First-principles data

According to PBE0-D3(BJ) on r2SCAN+rVV10 geometries, one Ar atom in a-Hf₂Si₂O₅N₂ (remark: not checked against measurements; a learned potential made the glass; in some cells what the saddle joins is unconfirmed, or the top is approximate, as no saddle converged, or the energy may include a settling of the glass) has a diffusion energy barrier ΔE_diff (top of the easiest pathway through the glass, with the lowest-energy site as zero), median value for 5 cells of 3.29 eV.